ScGe2TaO8 (I-4m2), S substituting for O (site 1 of 2), 1 in 32; WC (remark: doubtful: it includes the strain energy of another functional's geometry); substitution energy: 4.12 eV
TaAu2Cu, thin film exposing the (110) face, thickness t ≈ 8 Å; DFT-PBEsol; lattice constant a: 4.026 Å; lattice constant b: 7.745 Å; mean distance to the nearest neighbour: 2.667 Å; height between the outermost atoms: 6.251 Å
Ag5Cu3 (I4mm, tetragonal); r2SCAN+SOC (remark: doubtful: it includes the strain energy of another functional's geometry); energy of formation: 0.09 eV/atom
HfPt8(100) slab (I4/mmm, tetragonal), 4.2 Å thick layer; PET-MAD-S 1.6 (machine-learned potential); surface energy: 2.26 J/m2